Crystal & Space group & Theory & ΔHf [eV per atom] \\
\hline
tetragonal YAg₂Si₂ & #139 & DFT (r2SCAN) & -0.42 \\
KRuWO6 & P4/nmm & DFT (r2SCAN) & -1.79 \\
trigonal NaLaTe₂ & #164 & DFT (r2SCAN) & -1.63 \\
orthorhombic Mn₃O₄F & #63 & r2SCAN+U & -2.06 \\
trigonal Rb₃Pd₂PtF₉ & #164 & DFT (r2SCAN) & -2.04 \\
monoclinic Bi₂MnGaO₆ & #8 & r2SCAN+U+rVV10 & -1.70 \\
orthorhombic Th₂ScH₆ & #71 & r2SCAN+rVV10 & -0.61 \\
Gd2InGe2 & P4/mbm & DFT (PBE) & -0.73 \\
CaIn2S4 & Fd-3m & DFT (r2SCAN) & -1.19 \\
tetragonal W₃P & #121 & DFT (r2SCAN) & -0.11 \\
ThSnBr6 & P-1 & r2SCAN+rVV10 & -1.54 \\
Ta2Ge & Pnma & DFT (PBE) & -0.32 \\
trigonal Rb₂Mn₃Cl₈ & #164 & r2SCAN+rVV10 & -1.79 \\
GdPdAuIn & F-43m & DFT (r2SCAN) & -0.76 \\
orthorhombic MnCrO₄ & #65 & r2SCAN+rVV10 & -2.14 \\
Cu3PtTe2I3 & P-3m1 & r2SCAN+rVV10 & -0.26 \\
tetragonal NaBaInAs₂ & #119 & r2SCAN+rVV10 & -0.83 \\
Tl3MnBr5 & Cmcm & r2SCAN+rVV10 & -0.98 \\
tetragonal Zr₄Os₃Cl₂ & #139 & DFT (PBE) & -0.81 \\
Ni2(BO3)(CO3) & P2/c & DFT (r2SCAN) & -1.58 \\
Sr(OH)F & P1 & r2SCAN+rVV10 & -2.82 \\
orthorhombic CsReO₃S & #62 & DFT (r2SCAN) & -1.72 \\
monoclinic Cu₄Mn₅F₁₈ & #5 & DFT (r2SCAN) & -2.41 \\
CaPb2As2 & R-3m & r2SCAN+rVV10 & -0.65 \\